Formula	Space group	System	Method	Result
ordered InP0.375As0.625	P3m1, #156	Hg atom occupying an In lattice site (HgIn) (site 3 of 8), 1 in 24	DFT (r2SCAN)	length of lattice vector a 4.248 Å; unit-cell edge length c 28.05 Å; mean dopant-site bond length (CN = 4) 2.627 Å; change in average atomic volume -0.090 %
Al2ScLa	Fm-3m, #225	-	DFT (r2SCAN)	length of lattice vector a 7.195 Å
MoNb2ZrB4	C2/m, #12	-	DFT (r2SCAN)	length of lattice vector a 5.667 Å; length of lattice vector b 3.274 Å; unit-cell edge length c 10.89 Å; density 6.946 g/cm³; average nearest-neighbor distance 2.298 Å; average distance from Zr to its 6 nearest neighbors 2.405 Å
SnHgEuS4	Ama2, #40	Ga atom occupying a Hg lattice site (GaHg), 1 in 4	DFT (PBEsol)	length of lattice vector a 10.11 Å; length of lattice vector b 10.15 Å; unit-cell edge length c 6.553 Å; mean dopant-site bond length (CN = 4) 2.335 Å; change in average atomic volume -0.707 %